Computed values

rev-vdW-DF2 gives Mg substituting for Al at the coincidence interface of Al-terminated θ-CuAl2(001) with two sheets of graphene (one solute atom per 1.08 nm², matched at 3:20 surface cells, rotated by 15°, graphene strained by 3.5% and -0.4%) (remark: the same calculation in r2SCAN missed its lab check; an idealized interface, with no sites tried inside the graphene) a W<sub>sep</sub>(with solute) − W<sub>sep</sub>(clean) per solute atom (Rice-Wang, solute on the graphene fracture surface) of 2.18 eV.
PBEsol gives Ru at the Σ9 (221)[1-10] symmetric tilt grain boundary in fcc Ir (one solute atom per 0.89 nm²) (remark: only its sign in r2SCAN was checked against measurements) a Rice-Wang change in work of separation per solute atom, solute at its most stable site on either fracture surface (negative if embrittling) of -0.07 eV.
r2SCAN predicts that Ag segregated at the Σ9 (114)[1-10] symmetric tilt grain boundary in fcc Rh (one solute atom per 1.23 nm²) (remark: only its sign was checked against measurements; the host has moments that may be an artifact; the fracture surfaces are metastable) has a Rice-Wang change in work of separation per solute atom, solute at its most stable site on either fracture surface (negative if embrittling) of -0.75 eV and a change in work of separation per unit area (solute at its most stable site on either fracture surface) of -0.10 J/m².
PBEsol gives Zn substituting for Al at the Σ3 (111)[1-10] symmetric tilt grain boundary in NiAl with the CsCl structure (one solute atom per 0.57 nm²) (remark: not checked against measurements; the fracture surfaces are metastable) a Rice-Wang change in work of separation per solute atom, solute at its most stable site on either fracture surface (negative if embrittling) of -0.31 eV.
RPBE gives Pd at the coincidence interface of Ir(111) with Ti-terminated TiN(111) (one solute atom per 1.02 nm², matched at 16:13 surface cells, rotated by 13.9°, TiN strained by 0.8% and 0.8%) (remark: the same calculation in r2SCAN missed its lab check; an idealized interface, with no sites tried inside the TiN; the conductor would break within itself first) a Rice-Wang change in cleavage work per impurity atom (negative when embrittling), impurity left on the TiN side of the cleaved interface of -1.09 eV.
r2SCAN predicts that Rh at the Σ7 (321)[-111] STGB of bcc Mo (one solute atom per 0.93 nm²) (remark: only its sign was checked against measurements) has a Rice-Wang change in work of separation per solute atom, solute at its most stable site on either fracture surface (negative if embrittling) of -0.13 eV and a change in work of separation per unit area (solute at its most stable site on either fracture surface) of -0.02 J/m².
RPBE predicts that the Mn_Si substitutional defect at the (111) twin boundary in MnP-type NiSi (one solute atom per 1.14 nm²) (remark: not checked against measurements; the cut leaves faces that lie above the crystal's plain ones) has a Rice-Wang change in work of separation per solute atom, solute at its most stable site on either fracture surface (negative if embrittling) of -0.69 eV.
RPBE+D4 gives W at the coincidence interface of Rh(111) with two sheets of graphene (one solute atom per 0.81 nm², matched at 13:16 surface cells, rotated by 13.9°, graphene strained by -1.6% and -1.6%) (remark: the same calculation in r2SCAN missed its lab check; an idealized interface, with no sites tried inside the graphene; its dispersion energy is unsure; its electronic state is unsure) a Rice-Wang change in work of separation per solute atom, solute on the Rh fracture surface (negative if embrittling) of 0.07 eV.
PBEsol gives Sc located at the Σ5 (001) twist grain boundary of fcc Cu (one solute atom per 0.64 nm²) (remark: only its sign in r2SCAN was checked against measurements; may depend strongly on the coverage) a Rice-Wang change in work of separation per solute atom, solute at its most stable site on either fracture surface (negative if embrittling) of -0.02 eV.
RPBE predicts that Co in place of Ru at the RuAl(110) / 3C-SiC(111) (Si-terminated) coincidence interface (one solute atom per 1.64 nm², matched at 13:20 surface cells, rotated by 16.1°, SiC strained by 0.8% and -1.3%) (remark: the same calculation in r2SCAN missed its lab check; an idealized interface, with no sites tried inside the SiC; includes a transfer of charge that parted faces wouldn't have) has a Rice-Wang change in cleavage work per impurity atom (negative when embrittling), impurity left on the SiC side of the cleaved interface of 0.66 eV.
RPBE predicts that Ni at the (20-21)[1-210] symmetric tilt grain boundary of hcp Ru (one solute atom per 0.72 nm²) (remark: only its sign in r2SCAN was checked against measurements) has a Rice-Wang change in work of separation per solute atom, solute at its most stable site on either fracture surface (negative if embrittling) of -0.36 eV.
PBEsol predicts that titanium at the coincidence-lattice interface between Cu(111) and the Al-terminated (0001) face of wurtzite-structure AlN (one solute atom per 0.72 nm², matched at 13:9 surface cells, rotated by 13.9°, AlN strained by -2.2% and -2.2%) (remark: the same calculation in r2SCAN missed its lab check; an idealized interface, with no sites tried inside the AlN; the conductor would break within itself first; includes a transfer of charge that parted faces wouldn't have) has a Rice-Wang change in cleavage work per impurity atom (negative when embrittling), impurity left on the AlN side of the cleaved interface of 1.83 eV.
r2SCAN gives Mo substituting for Al at the Σ11 (113)[1-10] symmetric tilt grain boundary in L12 Al3Sc (one solute atom per 1.11 nm²) (remark: not checked against measurements) a Rice-Wang change in cleavage work per impurity atom (negative when embrittling), impurity left in place on cleavage of 0.82 eV, a change in ideal work of separation per area, solute remaining where cleavage leaves it of 0.12 J/m² and a free-surface segregation energy ΔE<sub>seg</sub>^FS in Al<sub>3</sub>Sc, relative to the solute on a substitutional bulk site, with the solute where cleavage leaves it (negative = segregation favored) of 0.67 eV.
PBEsol gives V at the Cu/TiN coincidence phase boundary with (111) planes facing each other and Ti-terminated TiN (one solute atom per 0.66 nm², matched at 4:3 surface cells, rotated by 30°, TiN strained by -2.4% and -2.4%) (remark: the same calculation in r2SCAN missed its lab check; an idealized interface, with no sites tried inside the TiN; the conductor would break within itself first) a Rice-Wang change in cleavage work per impurity atom (negative when embrittling), impurity left on the TiN side of the cleaved interface of 0.76 eV.
RPBE gives F solute at the Σ17 (530)[001] symmetrical tilt GB in bcc W (one solute atom per 0.88 nm²) (remark: only its sign in r2SCAN was checked against measurements; a lower, rearranged form isn't counted) a Rice-Wang change in work of separation per solute atom, solute at its most stable site on either fracture surface (negative if embrittling) of -4.17 eV.
r2SCAN predicts that Cu interstitial at the (11-21) twin boundary in WC-type TaN (one solute atom per 0.66 nm²) (remark: not checked against measurements; the host has moments that may be an artifact) has a Rice-Wang change in work of separation per solute atom, solute at its most stable site on either fracture surface (negative if embrittling) of -3.99 eV, a change in work of separation per unit area (solute at its most stable site on either fracture surface) of -0.97 J/m² and a solute segregation energy to the free surface of TaN, interstitial bulk reference, most favourable site on either fracture surface (negative favours segregation) of -7.62 eV.
r2SCAN predicts that Ti substituting for W at the coincidence interface of tetragonal WSi2(110) with Ti-terminated TiN(111) (one solute atom per 0.71 nm², matched at 4:9 surface cells, rotated by 0.2°, TiN strained by 1.2% and 0.4%) (remark: this method missed its lab check; an idealized interface, with no sites tried inside the TiN; the conductor would break within itself first) has a Rice-Wang change in cleavage work per impurity atom (negative when embrittling), impurity left on the TiN side of the cleaved interface of 2.09 eV and a ΔW<sub>sep</sub>/A, solute on the TiN fracture surface of 0.47 J/m².
PBEsol gives Cl on the Mo site at the tetragonal MoSi<sub>2</sub>(110)/Ru(0001) coincidence interface (one solute atom per 1.24 nm², matched at 7:19 surface cells, rotated by 4.2°, Ru strained by 1.6% and 1.3%) (remark: the same calculation in r2SCAN missed its lab check; an idealized interface, with no sites tried inside the Ru; the conductor would break within itself first) a Rice-Wang change in cleavage work per impurity atom (negative when embrittling), impurity left on the MoSi<sub>2</sub> side of the cleaved interface of -3.25 eV.
r2SCAN gives interstitial B at the metastable form of the coincidence interface of C54 TiSi2(001) with N-terminated wurtzite AlN(000-1) (one solute atom per 0.79 nm², matched at 4:9 surface cells, rotated by 0.1°, AlN strained by 2.5% and 1.9%, with a the shortest axis and c the longest) (remark: this method missed its lab check; an idealized interface, with no sites tried inside the AlN; the clean interface may be only metastable; may not be fully relaxed; the conductor would break within itself first; the fracture surfaces are metastable; includes a transfer of charge that parted faces wouldn't have) a Rice-Wang change in cleavage work per impurity atom (negative when embrittling), impurity left on the AlN side of the cleaved interface of -2.73 eV and a ΔW<sub>sep</sub>/A, solute on the AlN fracture surface of -0.56 J/m².
RPBE gives an B atom replacing Si at the coincident-lattice interface between tetragonal MoSi<sub>2</sub>(110) and the N-terminated (000-1) face of wurtzite AlN (one solute atom per 0.71 nm², matched at 4:9 surface cells, rotated by 0.1°, AlN strained by -2.8% and -3.1%) (remark: the same calculation in r2SCAN missed its lab check; an idealized interface, with no sites tried inside the AlN; the fracture surfaces are metastable; the conductor would break within itself first; includes a transfer of charge that parted faces wouldn't have) a Rice-Wang change in cleavage work per impurity atom (negative when embrittling), impurity left on the AlN side of the cleaved interface of -4.61 eV.